1. RuIrGeSi in P4mm: SG4 V/N 13 Å3/atom
2. Li2TlAs in Fm-3m: r2SCAN V/N 19 Å3/atom